First-principles data

AlCl3, freestanding sheet; DFT-PBEsol; IP 7.89 eV
tetragonal ScU3Cu8Si8 (I4mm, tetragonal); PET-OMat-S (machine-learned potential); incompressibility 122 GPa